Simulation summary

We ran r2SCAN+rVV10 on the intermetallic Ni₄Cu₅(100) surface [I4/mmm, tetragonal] (11.2-Å-thick slab) and found that its E_vac − EF is 4.54 eV.